Calculated properties

Calculations on a (001) film of MnP (about 9 Å thick, with B for the outermost P) with DFT (PBE) yield a DOS near E_F (about ±0.2 eV) of 0.771 states/eV per atom, a spin polarization around the Fermi energy of -29.87 % and a largest atomic spin magnetic moment of 2.055 Bohr magnetons.